First-principles data

Task: estimate the HSE06 result for Cs2SrCaI6 (space group P21/c).
Answer: calculated bandgap 5.1 eV